Computed values

With rev-vdW-DF2, we obtain for antiparallel bilayer CdI2-type ZnCl2, sliding AbC AcB → AbC BaC (stacking listed bottom to top, anions in uppercase) (remark: not checked against measurements) an energy of a shear domain wall (Frenkel-Kontorova model) of 0.366 eV/nm, an energy of a tensile domain wall (Frenkel-Kontorova model) of 0.658 eV/nm and a width of a tensile domain wall (Frenkel-Kontorova model) of 5.70 nm.

With binary-encounter-Bethe (BEB) theory on G0W0 levels//ωB97X-D3(BJ), we obtain for gaseous In(tBu)2 (name: bis(tert-butyl)indium) (remark: not checked against measurements) an electron energy at the peak of the ionization cross section of 70 eV.

With LAK on r²SCAN geometries, we obtain for CdTe (F-43m) with Cl on 6.25% of the Te sites (9.0×10²⁰ cm⁻³) (periodic array of neutral dopants, at the undoped r2SCAN+rVV10 lattice, no spin-orbit coupling) (remark: the same calculation in HSE06 missed its lab check; the sampled k-points may miss some valleys) a rise of the absorption edge (undoped host with as many electrons in jellium) of 1.199 eV, an optical effective mass (undoped host with as many electrons in jellium) of 0.363 m_e and a unscreened plasma energy (undoped host with as many electrons in jellium) of 1.85 eV.

With ωB97M(2) with measured sublimation enthalpies and rev-vdW-DF2's formation energy of the solid, we obtain for the reaction Ti(CH3)Cl3(g) + Si2Cl6(g) + 5 H2(g) → TiSi2(s) + CH4(g) + 9 HCl(g) (remark: the same calculation in ωB97M-V missed its lab check) a reaction enthalpy at 298 K of 4.89 eV.